{"compound": "wurtzite magnesium telluride", "system": "[11-20], [0001] shear strain component = +4.5%", "method": "DFT-HSE06", "computed band gap [eV]": 3.20, "experiment": "unstrained MgTe (β, wurtzite, P63mc): band gap 3.49 eV (direct)"}
{"compound": "LaSCl", "space_group": "Pnma", "method": "GW (G0W0 from HSE06)", "computed band gap [eV]": 3.24}